Simulation summary

According to LAK, tetragonal Sr2NbSnO6 (space group P4/mmm) (at 2 GPa) has a density of states within about 0.2 eV of the Fermi level of 0.350 states/eV per atom.